At the r2SCAN+rVV10 level, tetragonal La5PS4 in I4/mmm, No. 139 shows an E_form of -2.4 eV per atom.